Computed values

DFT (PBEsol) gives Cr substituting for Ti in LiNbO3-type ZnTiO3 in R3c (1 in 8) a substitution energy of 4.1 eV.

SevenNet-l3i5 (machine-learned potential) gives a Ti atom occupying an Al lattice site in NiAs-type AlP in P63/mmc (substituted fraction x = 1/18) a substitution energy of -1.9 eV.